First-principles data

With HSE06 on r²SCAN geometries, we obtain for a Ga atom (bonded to 5 O; 3.94 Å from the defect) at an O vacancy holding two H (charge 0; as two H on metals; the missing O was bonded to 3 Ga; nearest metals Ga at 1.9 Å, Ga at 2.0 Å, Ga at 2.1 Å, Ga at 3.7 Å and Ga at 3.9 Å) in amorphous In-Ga oxide (In:Ga = 1:5) (remark: such values missed their lab check; a learned potential made the glass) a C_Q (e²qQ/h) of ⁷¹Ga of -15.0 MHz. Calculations on a Ga atom (bonded to 4 O; 3.49 Å from the defect) at an O vacancy holding one H (charge +1; as H on metal; the missing O was bonded to 1 In, 1 Ga and 1 Zn; nearest metals Ga at 1.9 Å, In at 2.1 Å, Zn at 2.2 Å, Ga at 3.5 Å and Zn at 3.6 Å) in amorphous mixed oxide of indium, gallium and zinc in the atomic proportions 1:4:1 with HSE06 on r²SCAN geometries (remark: such values missed their lab check; a learned potential made the glass) yield a C_Q (e²qQ/h) of ⁷¹Ga of -15.2 MHz. Calculations on a Ga atom (bonded to 5 O; to 4 O without the defect; 3.21 Å from the defect) at an O vacancy (charge +2; the missing O was bonded to 1 In and 2 Ga; nearest metals Ga at 2.0 Å, In at 2.6 Å, Zn at 2.8 Å, Ga at 2.8 Å and Ga at 3.2 Å) in low-density amorphous InGaZnO4 (5.24 g/cm³) with HSE06 on r²SCAN geometries (remark: such values missed their lab check; a learned potential made the glass; includes a lasting rearrangement of the glass) yield a C_Q (e²qQ/h) of ⁷¹Ga of -14.3 MHz. With LAK on r²SCAN geometries, we obtain for a Ga atom (bonded to 5 O; 3.98 Å from the defect) at an O vacancy (charge +2; the missing O was bonded to 1 In and 2 Ga; nearest metals Ga at 1.8 Å, In at 1.9 Å, Ga at 2.9 Å, Ga at 3.2 Å and In at 3.7 Å) in non-crystalline In-Ga oxide of metal composition In:Ga = 1:1 (remark: such values missed their lab check; a learned potential made the glass) a C_Q (e²qQ/h) of ⁷¹Ga of -22.3 MHz. Calculations on a Ga atom (bonded to 4 O; 3.41 Å from the defect) at interstitial H (charge -1; as H on metal; nearest metals Ga at 1.6 Å, Ga at 3.3 Å, Ga at 3.4 Å, Ga at 3.5 Å and Ga at 3.5 Å) in non-crystalline Ga-Zn oxide of metal composition Ga:Zn = 2:1 with LAK on r²SCAN geometries (remark: such values missed their lab check; a learned potential made the glass; usually not the lowest form at this charge) yield a C_Q (e²qQ/h) of ⁷¹Ga of -24.8 MHz. With r2SCAN, we obtain for a Ga atom (bonded to 4 O; to 5 O without the defect; 2.13 Å from the defect) at an O vacancy with one H 2.4 Å away (charge -1; as H on metal; the missing O was bonded to 2 Ga and 1 Zn; the metals nearest to the vacant site are Ga at 1.5 Å, Zn at 1.7 Å, Ga at 2.1 Å, Ga at 2.6 Å and Ga at 2.9 Å) in non-crystalline Ga-Zn oxide of metal composition Ga:Zn = 5:1 (remark: such values missed their lab check; a learned potential made the glass; metals trap two of the electrons) a C_Q (e²qQ/h) of ⁷¹Ga of -24.7 MHz and a η (EFG) of 0.78. With LAK on r²SCAN geometries, we obtain for a Ga atom (bonded to 4 O; 3.53 Å from the defect) at interstitial H (charge -1; as H on metal; nearest metals In at 1.8 Å, In at 2.0 Å, In at 3.0 Å, In at 3.4 Å and Ga at 3.5 Å) in non-crystalline In-Ga oxide of metal composition In:Ga = 2:1 (remark: such values missed their lab check; a learned potential made the glass; usually not the lowest form at this charge; includes a lasting rearrangement of the glass) a C_Q (e²qQ/h) of ⁷¹Ga of -12.8 MHz. With LAK on r²SCAN geometries, we obtain for a Ga atom (bonded to 4 O; 2.41 Å from the defect) at interstitial H (charge +1; as a hydroxyl; nearest metals Zn at 2.4 Å, Ga at 2.4 Å, Zn at 2.6 Å, In at 2.7 Å and Ga at 3.3 Å) in amorphous mixed oxide of indium, gallium and zinc in the atomic proportions 1:1:4 (remark: such values missed their lab check; a learned potential made the glass; includes a lasting rearrangement of the glass) a C_Q (e²qQ/h) of ⁷¹Ga of 28.6 MHz. Calculations on a Ga atom (bonded to 4 O at 1.83 to 1.88 Å) (the higher in coupling of 2 such) in amorphous mixed oxide of indium, gallium and zinc in the atomic proportions 2:3:1 (defect-free, melt-quenched sample 8) with HSE06 on r²SCAN geometries (remark: such values missed their lab check; a learned potential made the glass) yield a C_Q (e²qQ/h) of ⁷¹Ga of 21.1 MHz. Calculations on a Ga atom (bonded to 4 O; 3.85 Å from the defect) at interstitial H (charge +1; as a hydroxyl; nearest metals Zn at 2.5 Å, Ga at 2.5 Å, Ga at 2.5 Å, Ga at 2.6 Å and Zn at 2.8 Å) in non-crystalline Ga-Zn oxide of metal composition Ga:Zn = 1:1 with HSE06 on r²SCAN geometries (remark: such values missed their lab check; a learned potential made the glass; includes a lasting rearrangement of the glass) yield a C_Q (e²qQ/h) of ⁷¹Ga of 12.2 MHz. With LAK on r²SCAN geometries, we obtain for a Ga atom (bonded to 4 O; 2.99 Å from the defect) at interstitial H (charge +1; as a hydroxyl; nearest metals Ga at 2.3 Å, Ga at 2.4 Å, In at 2.8 Å, Ga at 3.0 Å and Ga at 3.0 Å) in non-crystalline In-Ga oxide of metal composition In:Ga = 1:2 (remark: such values missed their lab check; a learned potential made the glass) a C_Q (e²qQ/h) of ⁷¹Ga of 17.8 MHz. Calculations on a Ga atom (bonded to 4 O; 2.71 Å from the defect) at interstitial H (charge +1; as a hydroxyl; nearest metals Zn at 2.3 Å, Zn at 2.4 Å, Ga at 2.5 Å, Zn at 2.6 Å and Ga at 2.7 Å) in amorphous mixed oxide of indium, gallium and zinc in the atomic proportions 1:3:6 with LAK on r²SCAN geometries (remark: such values missed their lab check; a learned potential made the glass) yield a C_Q (e²qQ/h) of ⁷¹Ga of -8.8 MHz. With HSE06 on r²SCAN geometries, we obtain for a Ga atom (bonded to 4 O; 3.96 Å from the defect) at interstitial H (charge -1; as H on metal; nearest metals Zn at 1.6 Å, In at 1.9 Å, In at 2.8 Å, Ga at 3.1 Å and In at 3.4 Å) in amorphous mixed oxide of indium, gallium and zinc in the atomic proportions 3:2:1 (remark: such values missed their lab check; a learned potential made the glass; usually not the lowest form at this charge; includes a lasting rearrangement of the glass) a C_Q (e²qQ/h) of ⁷¹Ga of 17.3 MHz. With r2SCAN, we obtain for a Ga atom (bonded to 4 O; 3.57 Å from the defect) at an O vacancy (charge +2; the missing O was bonded to 3 Ga; nearest metals Ga at 2.2 Å, Ga at 2.5 Å, Ga at 2.5 Å, Ga at 3.0 Å and Ga at 3.6 Å) in amorphous form of Ga2O3 (remark: such values missed their lab check; a learned potential made the glass) a C_Q (e²qQ/h) of ⁷¹Ga of 19.2 MHz and a η (EFG) of 0.89. Calculations on a Ga atom (bonded to 5 O; 3.99 Å from the defect) at interstitial H (charge +1; as a hydroxyl; nearest metals In at 2.4 Å, Zn at 2.5 Å, Zn at 2.6 Å, In at 2.6 Å and In at 2.6 Å) in amorphous mixed oxide of indium, gallium and zinc in the atomic proportions 3:1:1 with r2SCAN (remark: such values missed their lab check; a learned potential made the glass) yield a C_Q (e²qQ/h) of ⁷¹Ga of 10.2 MHz and a η (EFG) of 0.32. With HSE06 on r²SCAN geometries, we obtain for a Ga atom (bonded to 4 O; 3.69 Å from the defect) at an O vacancy (charge 0; the missing O was bonded to 4 Zn; nearest metals Zn at 1.5 Å, Zn at 1.8 Å, Zn at 1.9 Å, Zn at 2.5 Å and Zn at 3.3 Å) in non-crystalline Ga-Zn oxide of metal composition Ga:Zn = 1:5 (remark: such values missed their lab check; a learned potential made the glass) a C_Q (e²qQ/h) of ⁷¹Ga of 13.0 MHz.